PBE predicts that Pt5NiGe2Si2 (Cm, #8) (-2% (001) biaxial strain) has a density of states at the Fermi level of 0.344 states/eV per atom. MACE-MPA-0 (machine-learned potential) predicts that the sodium zinc telluride Na2Zn3Te4 (P-43m, #215) (+1% (111) biaxial strain) has an energy relative to the unstrained cell of 0.808 meV/atom and a mean in-plane stress, positive in tension of 0.400 GPa. revPBE+D3(BJ) predicts that SbSeS (C2/m, #12) (pressurized to 1 GPa) has a volume of 22.9 Å³/atom. rSCAN gives the magnesium cadmium mercury telluride MgCd2HgTe4 (Pm, #6) (ε_[010] = -0.75%, uniaxial) a calculated band gap of 1.08 eV.